Relaxed structures from a DFT study of interstitial H at the Te core of the 30° Shockley partial in ZnTe (F-43m)

They can include metastable forms and reference structures, such as a clean host or a free molecule. Learned potentials proposed many of the starting structures, and made any amorphous part.

The defect in the dipole's cell (HTe288Zn288, charge +1), relaxed in r2SCAN:
577
Lattice="23.1802 -21.2111 1.0321 21.8721 21.2111 -1.1864 0 0 17.2967" pbc="T T T"
Te 11.877 10.119 -0.572
Zn 14.386 10.988 -0.455
Zn 29.388 11.067 -0.524
Te 29.387 13.693 -0.483
Te 16.924 6.586 -0.394
Zn 19.422 7.473 -0.352
Zn 26.926 7.528 -0.41
Te 19.409 10.125 -0.383
Te 26.906 10.162 -0.429
Zn 21.907 11.018 -0.376
Te 14.415 13.656 -0.446
Te 21.923 13.666 -0.352
Zn 16.928 14.529 -0.367
Zn 24.421 14.567 -0.381
Zn 24.517 3.98 -0.264
Te 24.451 6.62 -0.348
Te 24.465 17.212 -0.306
Zn 19.505 18.088 -0.264
Te 27.246 -0.453 -0.051
Zn 22.239 0.438 -0.065
Zn 29.675 0.507 -0.068
Te 12.397 -0.599 -0.002
Te 19.774 -0.457 -0.042
Zn 14.757 0.404 0.022
Te 24.946 -3.976 0.126
Zn 19.91 -3.099 0.12
Te 17.435 -3.99 0.188
Zn 27.437 -3.104 0.153
Te 32.584 -3.915 0.279
Te 15.014 -7.523 0.37
Zn 32.566 -6.61 0.372
Zn 12.483 -3.133 0.411
Zn 10.014 -6.66 0.597
Zn 35.124 -3.142 0.649
Te 10.012 -4.041 0.682
Te 40.166 -4.023 0.742
Zn 5.092 -3.09 0.822
Te 35.362 -0.452 0.943
Te 42.819 -0.465 0.901
Te 5.187 -0.437 0.955
Zn 10.231 0.434 0.975
Zn 40.359 0.448 0.956
Zn 2.729 0.464 1.034
Te 40.549 3.091 1.178
Zn 5.489 3.99 1.27
Zn 35.69 4.098 1.331
Te 10.568 3.052 1.407
Te 35.676 6.708 1.407
Zn 33.172 0.733 1.545
Zn 8.086 7.49 1.464
Te 33.18 3.291 1.598
Zn 30.652 7.585 1.611
Te 30.649 10.203 1.623
Zn 13.131 3.853 1.673
Te 13.125 6.536 1.659
Te 28.191 6.65 1.747
Te 15.64 10.101 1.717
Zn 25.651 11.041 1.741
Zn 28.152 14.58 1.696
Zn 28.227 4.021 1.823
Te 20.696 6.603 1.819
Zn 15.632 7.433 1.752
Zn 23.183 7.497 1.811
Te 23.162 10.141 1.784
Zn 18.144 10.989 1.775
Te 18.172 13.648 1.795
Te 25.659 13.681 1.77
Zn 20.676 14.542 1.815
Te 18.283 3.062 1.874
Te 25.783 3.087 1.907
Zn 20.766 3.957 1.903
Te 20.729 17.193 1.888
Zn 23.235 18.103 1.869
Te 23.512 -0.453 2.111
Te 30.972 -0.44 2.122
Zn 18.519 0.424 2.111
Zn 25.973 0.45 2.09
Te 16.066 -0.489 2.176
Te 26.14 -18.1 2.275
Zn 21.182 -17.211 2.308
Te 21.183 -3.981 2.288
Te 28.737 -3.968 2.342
Zn 23.665 -3.098 2.271
Te 21.249 -14.567 2.389
Te 28.742 -14.567 2.394
Zn 23.755 -13.679 2.368
Te 23.776 -11.029 2.397
Zn 26.28 -10.154 2.413
Zn 18.787 -10.145 2.438
Te 18.758 -7.508 2.423
Te 26.272 -7.497 2.383
Zn 21.246 -6.625 2.37
Zn 28.776 -6.636 2.433
Zn 16.189 -3.129 2.361
Zn 31.245 -3.119 2.39
Zn 16.309 -13.654 2.479
Te 31.294 -11.052 2.497
Te 16.293 -11.029 2.519
Te 13.736 -4.064 2.539
Zn 33.806 -10.193 2.605
Te 33.824 -7.51 2.558
Zn 13.767 -6.685 2.556
Zn 11.28 -10.156 2.685
Te 11.269 -7.537 2.735
Zn 36.344 -6.676 2.743
Te 36.395 -4.002 2.814
Zn 8.811 -3.123 2.874
Zn 38.932 -3.134 2.909
H 12.219 -0.63 2.93
Te 6.308 -3.996 2.962
Te 8.889 -0.472 3.053
Te 39.092 -0.47 3.103
Zn 6.44 0.461 3.127
Zn 36.664 0.503 3.129
Zn 44.067 0.452 3.077
Te 1.476 -0.452 3.177
Te 6.741 3.097 3.43
Zn 39.353 4.011 3.355
Te 36.847 3.124 3.466
Zn 9.301 3.924 3.569
Te 9.337 6.589 3.636
Zn 34.426 7.577 3.592
Zn 31.885 4.131 3.78
Te 31.922 6.733 3.758
Zn 11.862 7.43 3.801
Te 11.877 10.111 3.753
Zn 29.386 11.062 3.801
Te 29.383 13.686 3.843
Te 14.479 3.011 3.909
Te 16.919 6.577 3.931
Zn 26.925 7.525 3.914
Te 19.405 10.119 3.941
Te 26.904 10.159 3.895
Zn 14.385 10.984 3.87
Zn 21.902 11.013 3.948
Te 14.414 13.653 3.878
Zn 24.416 14.562 3.943
Te 29.489 3.124 3.992
Zn 16.979 3.923 4.008
Te 24.45 6.619 3.975
Zn 19.418 7.467 3.973
Te 21.918 13.661 3.971
Zn 16.927 14.527 3.958
Te 24.457 17.205 4.015
Te 22.049 3.078 4.08
Zn 24.517 3.98 4.058
Zn 19.504 18.086 4.061
Te 19.792 -0.46 4.282
Te 27.245 -0.451 4.274
Zn 14.894 0.418 4.346
Zn 22.253 0.439 4.258
Zn 29.674 0.507 4.257
Zn 24.914 -17.211 4.449
Te 24.944 -3.974 4.449
Zn 19.925 -3.102 4.445
Te 22.399 -18.112 4.461
Te 24.991 -14.561 4.527
Te 22.505 -7.501 4.536
Zn 25 -6.627 4.534
Te 17.454 -4.002 4.52
Zn 27.435 -3.103 4.477
Te 17.521 -14.565 4.627
Zn 20.021 -13.675 4.561
Zn 27.507 -13.688 4.561
Te 20.027 -11.032 4.595
Te 27.535 -11.029 4.581
Zn 22.524 -10.149 4.559
Te 30.057 -7.498 4.611
Zn 17.504 -6.64 4.592
Te 32.583 -3.918 4.603
Te 12.459 -0.653 4.599
Zn 15.044 -10.17 4.698
Zn 30.05 -10.174 4.656
Te 15.026 -7.547 4.705
Zn 32.565 -6.614 4.696
Te 12.538 -11.016 4.831
Zn 12.509 -3.31 4.755
Zn 10.012 -6.678 4.921
Te 10.003 -4.06 5.005
Zn 35.123 -3.144 4.973
Te 40.165 -4.025 5.067
Zn 5.084 -3.099 5.146
Te 42.818 -0.466 5.229
Te 5.177 -0.451 5.258
Te 35.362 -0.454 5.268
Zn 10.024 0.376 5.325
Zn 40.358 0.447 5.282
Zn 2.729 0.462 5.346
Te 40.548 3.091 5.502
Zn 5.512 3.974 5.612
Te 10.581 2.987 5.725
Zn 35.69 4.098 5.656
Te 35.675 6.707 5.733
Zn 8.106 7.447 5.817
Zn 33.172 0.732 5.869
Te 33.18 3.29 5.923
Zn 30.652 7.586 5.937
Te 30.649 10.204 5.949
Zn 13.148 3.821 6.034
Te 13.123 6.514 5.983
Te 15.638 10.095 6.041
Zn 28.144 14.575 6.024
Zn 28.226 4.022 6.148
Te 20.698 6.604 6.142
Te 28.191 6.651 6.072
Zn 15.626 7.425 6.079
Zn 23.185 7.496 6.134
Te 23.161 10.139 6.108
Zn 18.142 10.986 6.1
Zn 25.649 11.037 6.066
Te 18.171 13.646 6.119
Te 25.654 13.674 6.094
Zn 20.676 14.541 6.14
Te 18.288 3.066 6.198
Te 25.783 3.089 6.231
Zn 20.77 3.959 6.226
Te 20.732 17.193 6.213
Zn 23.239 18.103 6.194
Te 23.514 -0.451 6.44
Te 30.972 -0.44 6.446
Zn 18.546 0.431 6.431
Zn 25.974 0.452 6.416
Te 16.101 -0.479 6.521
Te 26.152 -18.104 6.601
Zn 21.18 -17.211 6.633
Te 21.186 -3.98 6.618
Zn 23.667 -3.096 6.598
Te 21.247 -14.567 6.713
Te 28.751 -14.58 6.723
Zn 23.752 -13.678 6.692
Te 23.773 -11.028 6.72
Zn 26.277 -10.152 6.735
Te 26.27 -7.495 6.705
Zn 21.247 -6.624 6.697
Te 28.736 -3.966 6.664
Zn 16.193 -3.124 6.675
Zn 31.244 -3.119 6.714
Zn 16.31 -13.657 6.806
Te 31.3 -11.082 6.829
Zn 18.787 -10.145 6.765
Te 18.759 -7.508 6.754
Zn 28.774 -6.633 6.753
Te 16.294 -11.032 6.852
Zn 33.803 -10.198 6.929
Te 33.822 -7.515 6.881
Zn 13.775 -6.703 6.886
Te 13.759 -4.09 6.901
Zn 11.278 -10.148 7.013
Te 11.268 -7.529 7.068
Zn 36.342 -6.678 7.066
Te 36.394 -4.004 7.137
Zn 8.77 -3.063 7.171
Zn 38.931 -3.135 7.233
Te 6.293 -4.01 7.284
Te 39.091 -0.471 7.428
Zn 6.484 0.397 7.412
Zn 44.076 0.45 7.401
Te 1.487 -0.452 7.5
Te 8.893 -0.495 7.466
Zn 36.664 0.502 7.454
Zn 39.353 4.009 7.68
Te 6.757 3.057 7.763
Te 36.846 3.123 7.79
Zn 9.343 3.786 7.931
Zn 34.426 7.58 7.917
Te 9.359 6.504 7.98
Zn 31.885 4.132 8.104
Te 31.923 6.735 8.083
Zn 11.858 7.423 8.121
Te 11.875 10.105 8.074
Zn 29.39 11.072 8.126
Te 14.493 3.004 8.249
Zn 26.927 7.529 8.239
Te 26.908 10.163 8.22
Zn 14.383 10.982 8.191
Te 14.414 13.652 8.201
Te 29.392 13.696 8.166
Te 29.489 3.125 8.316
Zn 16.974 3.925 8.332
Te 16.927 6.582 8.253
Te 24.452 6.622 8.299
Zn 19.423 7.472 8.296
Te 19.41 10.124 8.265
Zn 21.906 11.017 8.272
Te 21.922 13.665 8.296
Zn 16.927 14.527 8.281
Zn 24.419 14.566 8.267
Te 24.463 17.21 8.341
Te 22.05 3.081 8.405
Zn 24.518 3.982 8.383
Zn 19.505 18.087 8.385
Te 12.37 -0.581 8.497
Te 19.79 -0.455 8.615
Te 27.246 -0.45 8.599
Zn 22.251 0.442 8.587
Zn 29.675 0.508 8.581
Zn 14.757 0.347 8.669
Te 22.4 -18.113 8.783
Zn 24.914 -17.213 8.767
Te 24.99 -14.562 8.848
Te 17.449 -3.99 8.85
Te 24.945 -3.973 8.775
Zn 19.92 -3.098 8.773
Zn 27.436 -3.102 8.801
Zn 20.021 -13.675 8.886
Zn 27.503 -13.685 8.876
Te 20.028 -11.033 8.921
Te 27.534 -11.026 8.9
Zn 22.525 -10.148 8.883
Te 22.507 -7.501 8.862
Te 30.056 -7.493 8.93
Zn 17.502 -6.628 8.92
Zn 25.001 -6.626 8.858
Te 32.583 -3.918 8.927
Te 17.521 -14.567 8.954
Zn 15.045 -10.166 9.031
Zn 30.048 -10.166 8.967
Te 15.026 -7.543 9.044
Zn 32.565 -6.613 9.019
Zn 12.482 -3.102 9.052
Te 12.539 -11.013 9.156
Zn 10.015 -6.625 9.251
Te 10.001 -4.014 9.314
Zn 35.123 -3.144 9.297
Te 40.166 -4.024 9.39
Zn 5.091 -3.089 9.468
Te 35.361 -0.454 9.592
Te 42.821 -0.466 9.552
Te 5.193 -0.44 9.583
Zn 40.361 0.447 9.605
Zn 2.741 0.461 9.673
Te 40.549 3.09 9.826
Zn 5.506 3.983 9.905
Zn 35.69 4.099 9.98
Te 35.676 6.708 10.056
Zn 8.099 7.471 10.097
Zn 33.172 0.733 10.194
Te 10.686 2.975 10.161
Te 33.181 3.291 10.247
Zn 13.171 3.903 10.346
Te 13.151 6.571 10.308
Zn 30.653 7.591 10.261
Te 30.651 10.209 10.273
Zn 28.155 14.588 10.342
Te 28.193 6.654 10.397
Zn 15.653 7.455 10.4
Te 15.649 10.117 10.365
Te 23.166 10.145 10.432
Zn 18.153 10.999 10.423
Zn 25.654 11.045 10.389
Te 18.176 13.656 10.443
Te 25.663 13.685 10.418
Te 18.288 3.072 10.523
Zn 28.227 4.024 10.472
Te 20.701 6.608 10.467
Zn 23.187 7.501 10.459
Zn 20.681 14.547 10.463
Te 20.735 17.198 10.537
Zn 23.242 18.107 10.517
Zn 11.15 0.312 10.59
Te 25.784 3.09 10.556
Zn 20.77 3.961 10.55
Zn 25.974 0.453 10.741
Te 16.067 -0.471 10.834
Te 23.514 -0.45 10.767
Te 30.973 -0.439 10.771
Zn 18.516 0.433 10.756
Te 26.151 -18.102 10.921
Te 21.186 -3.978 10.943
Zn 23.667 -3.095 10.923
Zn 21.181 -17.212 10.955
Te 21.248 -14.568 11.037
Te 28.748 -14.571 11.035
Zn 23.753 -13.678 11.014
Te 23.774 -11.028 11.044
Te 26.271 -7.495 11.029
Zn 21.248 -6.622 11.022
Te 28.737 -3.965 10.988
Zn 16.18 -3.107 11.009
Zn 31.245 -3.118 11.037
Zn 16.311 -13.657 11.132
Te 31.298 -11.066 11.137
Zn 26.277 -10.151 11.056
Zn 18.788 -10.142 11.09
Te 18.76 -7.505 11.078
Zn 28.775 -6.632 11.075
Te 16.297 -11.032 11.179
Zn 33.806 -10.195 11.248
Te 33.824 -7.512 11.204
Zn 13.761 -6.653 11.205
Te 13.728 -4.033 11.179
Zn 11.279 -10.138 11.336
Te 11.267 -7.517 11.387
Zn 36.344 -6.676 11.389
Te 36.395 -4.002 11.461
Zn 8.805 -3.089 11.52
Te 6.309 -3.99 11.608
Zn 38.932 -3.135 11.557
Te 8.865 -0.459 11.749
Zn 6.439 0.497 11.735
Zn 44.076 0.451 11.725
Te 39.093 -0.471 11.752
Te 1.488 -0.448 11.824
Zn 36.665 0.503 11.777
Zn 39.354 4.009 12.004
Te 6.766 3.123 12.072
Te 36.848 3.123 12.114
Zn 9.349 3.94 12.219
Zn 34.427 7.582 12.24
Te 9.346 6.604 12.283
Zn 31.886 4.133 12.428
Te 31.924 6.736 12.407
Zn 11.868 7.447 12.445
Te 11.881 10.125 12.401
Zn 29.392 11.077 12.45
Te 26.91 10.167 12.544
Zn 14.389 10.992 12.518
Te 14.417 13.66 12.527
Te 29.394 13.703 12.49
Te 14.51 3.054 12.567
Te 29.49 3.126 12.64
Te 16.934 6.598 12.581
Te 24.454 6.623 12.624
Zn 19.431 7.481 12.622
Zn 26.928 7.532 12.563
Te 19.414 10.131 12.59
Zn 21.911 11.022 12.597
Te 21.926 13.67 12.62
Zn 16.93 14.532 12.606
Zn 24.424 14.572 12.59
Te 22.05 3.082 12.73
Zn 17 3.946 12.664
Zn 24.518 3.983 12.708
Te 24.469 17.216 12.665
Zn 19.507 18.089 12.709
Te 12.375 -0.495 12.924
Te 19.78 -0.454 12.934
Te 27.246 -0.45 12.924
Zn 22.243 0.442 12.911
Zn 29.675 0.508 12.906
Zn 14.805 0.436 12.979
Te 22.4 -18.112 13.106
Zn 24.913 -17.21 13.085
Te 24.945 -3.974 13.1
Zn 19.915 -3.096 13.095
Zn 27.436 -3.102 13.126
Te 24.991 -14.56 13.17
Zn 20.022 -13.675 13.209
Zn 27.505 -13.683 13.194
Te 20.03 -11.032 13.244
Te 27.534 -11.024 13.222
Zn 22.526 -10.149 13.207
Te 22.508 -7.501 13.186
Zn 17.5 -6.625 13.242
Zn 25.002 -6.626 13.183
Te 17.443 -3.989 13.171
Te 17.523 -14.567 13.278
Zn 15.042 -10.152 13.349
Zn 30.048 -10.164 13.285
Te 30.057 -7.49 13.252
Zn 32.566 -6.612 13.342
Te 32.584 -3.916 13.25
Zn 12.467 -3.1 13.328
Te 15.02 -7.527 13.353
Te 12.539 -11.01 13.476
Zn 10.021 -6.637 13.573
Zn 35.123 -3.143 13.62
Te 10.008 -4.014 13.657
Te 40.168 -4.021 13.715
Zn 5.096 -3.08 13.787
Te 35.361 -0.453 13.915
Te 42.823 -0.464 13.876
Te 5.201 -0.427 13.902
Zn 40.362 0.447 13.93
Zn 10.131 0.391 14.011
Zn 2.74 0.465 13.995
Te 40.55 3.09 14.15
Zn 5.497 3.996 14.227
Zn 35.691 4.099 14.303
Te 10.571 3.028 14.407
Te 35.677 6.708 14.379
Zn 8.088 7.498 14.428
Zn 33.172 0.734 14.517
Te 33.181 3.292 14.57
Te 13.125 6.536 14.631
Zn 30.653 7.59 14.584
Te 30.651 10.209 14.596
Zn 13.133 3.845 14.662
Te 28.192 6.654 14.72
Zn 15.631 7.436 14.725
Te 15.642 10.104 14.69
Zn 18.146 10.992 14.747
Zn 25.655 11.045 14.713
Te 25.662 13.685 14.742
Zn 28.153 14.588 14.667
Zn 28.226 4.023 14.796
Te 20.702 6.608 14.793
Zn 23.188 7.501 14.784
Te 23.166 10.145 14.757
Te 18.175 13.651 14.768
Zn 20.68 14.545 14.788
Zn 23.243 18.107 14.841
Te 18.292 3.07 14.852
Te 25.783 3.089 14.88
Zn 20.773 3.961 14.877
Te 20.736 17.197 14.862
Te 23.51 -0.451 15.088
Te 30.974 -0.44 15.094
Zn 18.502 0.427 15.075
Zn 25.971 0.452 15.065
Te 26.147 -18.098 15.242
Zn 23.665 -3.097 15.246
Te 16.047 -0.463 15.157
Zn 21.182 -17.212 15.279
Zn 23.754 -13.678 15.337
Zn 21.247 -6.623 15.345
Te 21.182 -3.978 15.265
Te 28.738 -3.966 15.312
Zn 16.164 -3.105 15.32
Te 21.25 -14.568 15.361
Te 28.744 -14.561 15.361
Te 23.776 -11.028 15.368
Zn 26.28 -10.152 15.381
Zn 18.788 -10.142 15.412
Te 18.758 -7.505 15.399
Te 26.273 -7.496 15.353
Zn 28.776 -6.633 15.399
Zn 31.246 -3.118 15.362
Zn 16.31 -13.652 15.454
Te 16.294 -11.026 15.496
Te 31.295 -11.045 15.465
Te 33.824 -7.505 15.53
Zn 13.762 -6.633 15.513
Te 13.708 -4.014 15.49
Zn 33.806 -10.186 15.576
Zn 11.281 -10.141 15.657
Te 11.272 -7.52 15.709
Zn 36.345 -6.673 15.715
Te 36.395 -4 15.786
Te 6.305 -3.987 15.933
Zn 8.804 -3.098 15.858
Zn 38.932 -3.133 15.881
Zn 44.08 0.451 16.05
Te 8.842 -0.461 16.11
Te 39.091 -0.469 16.075
Te 1.494 -0.447 16.149
Zn 6.414 0.471 16.09
Zn 36.664 0.504 16.101
Zn 39.354 4.01 16.327
Te 6.729 3.109 16.399
Te 36.847 3.124 16.438
Zn 9.287 3.941 16.526
Te 9.333 6.605 16.604
Zn 34.428 7.579 16.563
Te 31.923 6.735 16.73
Zn 31.885 4.132 16.752
Zn 11.86 7.44 16.766
Te 14.486 3.025 16.882
Te 29.49 3.125 16.963
Zn 16.978 3.932 16.98
Te 22.049 3.078 17.056
Te 22.4 -18.111 17.431
Zn 24.913 -17.209 17.412
Te 24.99 -14.56 17.496
Zn 20.023 -13.675 17.533
Zn 27.503 -13.682 17.524
Te 27.534 -11.024 17.55
Zn 22.527 -10.15 17.531
Te 22.508 -7.502 17.508
Zn 25.003 -6.628 17.507
Te 17.523 -14.566 17.6
Te 20.03 -11.033 17.567
Zn 30.045 -10.157 17.618
Te 30.056 -7.486 17.58
Zn 17.497 -6.628 17.563
Zn 15.04 -10.15 17.668
Te 12.54 -11.014 17.798
